DFT results

Calculations on upward diffusion of subsurface oxygen at the Co/Si-terminated (100) facet of CoSi (initial state: most stable site 2.15–4.3 Å deep, final state: most stable subsurface site down to 2.15 Å, moving atom: the most weakly adsorbed of 4 O per cell (5.1 nm⁻²), others remain adsorbed) with r²SCAN+rVV10 on rescaled rev-vdW-DF2 geometries (remark: not checked against measurements; the slab may have a lower magnetic state; magnetic, but relaxed without spin; not the effective barrier, as the route passes a lower minimum that would trap the atom) yield an energy of the saddle point relative to the starting site (without zero-point energy) of 1.03 eV.

With RPBE on rescaled rev-vdW-DF2 geometries, we obtain for O out-diffusion at the Si-terminated tetragonal MoSi2(112) surface (4.8 O/nm² adlayer (4 per cell), initial state: weakest-bound atom at its most stable site up to 2.15 Å deep, final state: at its most stable surface site, others adsorbed throughout) (remark: not checked against measurements; a lower route may have been missed; not the effective barrier, as the route passes a lower minimum that would trap the atom) an energy of the saddle point relative to the starting site (without zero-point energy) of 0.28 eV.